First-principles data

Q: What does DFT (PBEsol) give for a (1 0 0)-oriented HfNi<sub>2</sub>Si<sub>2</sub> surface (space group No. 139) (3.7 Å thick layer)?
A: The nearest-neighbor distance averaged over all atoms is 2.317 angstrom, the slab thickness between the outermost nuclei is 2.396 angstrom and the minimum atomic pair distance r<sub>min</sub> is 2.224 angstrom.

Q: What does revTPSS give for the Ga<sub>Sn</sub> defect in NbS<sub>2</sub>Sn (space group No. 194) (sublattice concentration 1/8) (remark: doubtful: it includes the strain energy of another functional's geometry)?
A: The substitution energy E<sub>sub</sub> is 0.36 eV.